DFT results

Crystal  System  Functional  Remark  Result
freestanding HfO2 membrane with (001) faces and 6 cation layers, derived from the antipolar orthorhombic Pbca polymorph  indexed on a 10.0 × 5.2 × 5.0 Å cell, bare, doped with 1 La for Hf and 1 interstitial H per 52 Å² cell, dopants in the middle layers  r2SCAN on r2SCAN+rVV10 geometries  not checked against measurements; includes a rearrangement of a face  solution energy E_sol referenced to h-La2O3, H2O and m-HfO2 0.503 eV per La; unsigned change in vacuum-level step relative to the undoped film 0.97 eV
freestanding Hf0.5Zr0.5O2 membrane with (010) faces and 6 cation layers, derived from the polar oIII polymorph (Pca2_1)  polar axis c, Hf and Zr in alternate planes, 2×1 cell, bare, doped with 1 La for Hf and 1 interstitial H per 53 Å² cell, dopants in the second cation layer  one-shot HSE06 on r2SCAN+rVV10 orbitals and geometries  not checked against measurements  solution energy E_sol referenced to h-La2O3, H2O and m-HfO2 -0.873 eV per La